First-principles data

Q: What does DFT-r2SCAN give for InBeN (Cmce, #64)?
A: The volume per atom is 13.4 Å^3/atom.